DFT results

Formula  Symmetry  Functional  Computed smallest direct gap [eV]
TlZnCl3  C2/m  r2SCAN  4.437
InSbTe3  Pnma, orthorhombic  LDA  0.647